r2SCAN meta-GGA run on Be2CaPt2(001) surface [No. 139] finished: surface energy γ = 1.23 J m-2
r2SCAN meta-GGA run on O6RbRe2 [No. 227] finished: net magnetic moment μ = 0.33 Bohr magnetons per atom
DFT (PBEsol) run on Ba5Nb2O9 [No. 139] finished: ρ(300 K) = 24.7 micro-ohm cm
phonons alone in r2SCAN, at 300 K run on Sc3B4S [R-3m], spin-orbit: if heavy finished: resistivity due to electron-phonon scattering at 300 K = 19.79 micro-ohm cm, electron λ_mfp (300 K, r2SCAN, any SOC correction applied) = 8.4 nm
r2SCAN+rVV10 with the gap of HSE06, with independent particles run on Na2MgGeTe4 [I-4] finished: film k at 248 nm = 1.67, film n at 248 nm = 2.69
r2SCAN meta-GGA run on HgGa2SiP4 [Pmn21], (010) surface finished: surface energy γ = 0.72 J m-2
r2SCAN+U run on Cu2O11Ta4 [No. 15] finished: shear modulus = 61 GPa, Young's modulus of elasticity = 168 GPa
r2SCAN meta-GGA run on Ga2Ge6Ru2Te3 [No. 187] finished: B0 = 76 GPa
G0W0 with spin-orbit coupling run on Ga2Ge2O7 [No. 12] finished: calculated band-gap energy = 5.34 eV
r2SCAN meta-GGA run on FNa5Nd4O16Si4 [No. 82] finished: calculated density = 4.60 g/cm^3, energy relative to competing phases = -3 meV per atom
r2SCAN with spin-orbit coupling run on IrLiSnZr [No. 216] finished: Rashba contribution to the spin texture at the conduction band edge (r2SCAN) = 0.00 %, single-axis share of the spin texture at the conduction band minimum in r²SCAN = 50 %, overall proportion of CBM spin polarization along one axis from r2SCAN = 33 %, valence-band-edge valley splitting calculated with r²SCAN = 0.000 meV
DFT (PBEsol) run on α-Cr2Zr(311) surface, no spin finished: electron work function = 3.81 eV